vacancy-compensated La-doped HfO2 (monoclinic, P21/c) with 12.5% La on cation sites and 3.12% vacancies on O sites, epitaxially strained to the (001) plane of the polar phase at 0% biaxial strain, in its own lowest-energy orientation, single Hf28La4O62 SQS | LDA (remark: not checked against measurements) | shortest cell edge in the pseudocubic setting 5.049 angstrom | middle pseudocubic lattice parameter 5.211 angstrom | longest cell edge in the pseudocubic setting 5.284 angstrom
lanthanum–aluminum co-doped tetragonal Hf0.5Zr0.5O2 (P42/nmc), on 6.25% and 6.25% of cation sites respectively, with 3.12% of O sites vacant as compensation, 0 GPa, Hf14Zr14La2Al2O62 quasirandom supercell, single configuration | LDA (remark: not checked against measurements; the tetragonal cell is distorted, and is tetragonal only on average) | shortest cell edge in the pseudocubic setting 5.061 angstrom | middle pseudocubic lattice parameter 5.072 angstrom | longest cell edge in the pseudocubic setting 5.091 angstrom
tetragonal (P42/nmc) phase of Hf0.5Zr0.5O2 doped with Sc on 6.25% of cation sites, with 1.56% of the O sites vacant for charge compensation, epitaxially strained to the (001) plane of the polar phase at -3% biaxial strain, in its own lowest-energy orientation, single Hf15Zr15Sc2O63 SQS | PBEsol (remark: not checked against measurements) | shortest cell edge in the pseudocubic setting 4.883 angstrom | middle pseudocubic lattice parameter 5.076 angstrom | longest cell edge in the pseudocubic setting 5.194 angstrom
(Gd, Ta) co-doped monoclinic HfO2 (P21/c) with 3.12% Gd and 3.12% Ta on the cation sites, 0 GPa, Hf30GdTaO64 quasirandom supercell, single configuration | r2SCAN (remark: not checked against measurements) | shortest cell edge in the pseudocubic setting 5.122 angstrom | middle pseudocubic lattice parameter 5.190 angstrom | longest cell edge in the pseudocubic setting 5.300 angstrom